formula & symmetry & functional & result & experiment \\
\hline
VTi2Zr & P4/mmm & r2SCAN & bulk modulus K 106 GPa & - \\
ZnCu2Ti & P4/mmm & r2SCAN & electronic density of states at the Fermi level N(E_F) 0.54 per eV per atom & - \\
Au11CaSi & C2/m & r2SCAN & volume per atom 18.7 Å³ per atom & - \\
La11Ca & P6/mmm & r2SCAN & mean Bader atomic volume of calcium 20.1 Å³; mean Bader atomic volume of lanthanum 39.4 Å³ & - \\
YAgSnS3 & C2/m & r2SCAN shifted to the HSE06 gap & calculated blueshift of the absorption onset from the bandgap 0.45 eV; photon energy at which the direct absorption coefficient reaches 10 μm⁻¹ 2.71 eV; optical absorption coefficient for vertical transitions at a wavelength of 589 nm 2.5 per μm; limiting efficiency of a 0.5-micrometre-thick solar cell based on the direct absorption spectrum 16.9 % & - \\
titanium pyrophosphate (TiP2O7) & P21/c & r2SCAN & ΔE_hull 0.0 meV/atom; cohesive energy 5.83 eV/atom; calculated density 2.85 g/cc & TiP2O7 (cubic, Pa-3): density 3.106 g/cm³ (x-ray data) \\
InBa3P3 & Pnma & r2SCAN+rVV10 & band-gap shift per unit pressure -33.8 meV/GPa; calculated dE_g/d ln V 1.24 eV; calculated logarithmic volume derivative of the minimum direct bandgap 1.24 eV; bulk modulus −V(∂P/∂V) 36.8 GPa & - \\
Au4PtY5 & P4/mmm & r2SCAN & volume per atom 22.6 Å³ per atom & - \\
ordered YTa0.5Nb0.5Ge & P-4m2 & r2SCAN & number of electrons in occupied 4s states per Ge atom 1.3; centre of gravity of the occupied Ge 4s states with respect to the Fermi energy -8.86 eV; number of electrons in occupied 4p states per Ge atom 3.1; centre of gravity of the occupied Ge 4p states with respect to the Fermi energy -2.64 eV & - \\
PbCs2Br6 & Fm-3m & r2SCAN + spin-orbit coupling & spin-splitting energy ΔE (VB) 0.00 meV; k-linear spin-splitting coefficient of the valence band 0.00 eV Å; conduction-band spin splitting Δ_c 0.00 meV; spin-splitting coefficient α_CB 0.00 eV Å & - \\
CdBaSbI & R-3m & r2SCAN+rVV10 & energy separation between the two highest valence bands 0.00 eV & - \\
BiLa3O4Se3 & Amm2 & HSE06 & calculated E_g 2.27 eV & - \\